YPSe3S [P-1], Se vacancy, site 2i at 0.12 0.53 0.77 by r2SCAN+rVV10 with HSE06 band edges (remark: further charges may be stable) -> emission width at 300 K (electron capture at charge +1) 0.46 eV
HfFeSi₂ [Immm], (001) surface plane, outermost layer Si, subsurface Si and 4 Fe and, on the other side, outermost layer Hf, subsurface 2 Si by DFT (r2SCAN) -> mean surface energy 1.93 J/m², mean tensile surface stress averaged over directions 2.0 N/m
LaMg2NbN4 [Pmn21], Eu on La's site by r2SCAN with HSE06 band edges -> unpaired electrons (charge 0) 6, unpaired electrons (charge -1) 7
InGa₂Sb₃ [Cc], O-on-Sb substitution, crystallographic site 4a located at 0.37, 0.41, 0.11 by hybrid DFT (HSE06) -> transition level above valence band (+1/-1) 0.36 eV, transition level below conduction band (+1/-1) 0.28 eV
Pd3Ag2S [P4132], (100) surface, ending in PdAg over PdS by DFT (r2SCAN) -> tensile surface stress averaged over directions 1.1 N/m
orthorhombic CaGeO₃ perovskite, Tm-on-Ca substitution, growth conditions giving the lowest defect formation energy by r2SCAN with HSE06 band edges -> formation energy with Fermi level at valence band top (charge +1) -2.65 eV, formation energy with Fermi level at valence band top (charge 0) 1.21 eV
AsO₂ [Pnma], Cl-on-O substitution, Wyckoff position 4c at (0.25, 0.25, 0.06), growth conditions giving the defect its lowest formation energy by r2SCAN+rVV10 with HSE06 band edges -> formation energy with Fermi level in mid gap 2.01 eV
L12 LaPd₃ [Pm-3m], (111) surface plane, outermost layer LaPd₃, subsurface LaPd₃ by DFT (r2SCAN) -> surface energy 1.22 J/m²
ordered Hf₀.₅Ti₀.₅O₂ [I4₁/a], (112) surface plane, outermost layer O, subsurface 2 O by DFT (r2SCAN) -> filled surface states above valence top 0.24 eV, tensile surface stress averaged over directions 5.6 N/m
Rb₂PbO₃ [Pnma], F-on-O substitution, Wyckoff position 4c at (0.34, 0.25, 0.39), growth conditions giving the defect its lowest formation energy by r2SCAN with HSE06 band edges (remark: further charges may be stable) -> formation energy with Fermi level at valence band top (charge +1) -0.85 eV, formation energy with Fermi level at valence band top (charge -1) 3.57 eV
HgBeTe₂ [I-42d], H interstitial defect by r2SCAN+rVV10 with HSE06 band edges -> zero phonon line (hole capture at charge 0) 1.38 eV, relaxation energy (hole capture at charge 0) 0.42 eV, mean phonon energy (hole capture at charge 0) 113 meV, classical barrier to nonradiative capture (hole capture at charge 0) 0.55 eV, emission peak if radiative (hole capture at charge 0) 0.96 eV, emission width at 300 K (hole capture at charge 0) 0.52 eV
BiAsS3 [Pnma], (101) surface, ending in S over AsS and S, from the bulk band edges by r2SCAN+rVV10 -> ionization energy 6.09 eV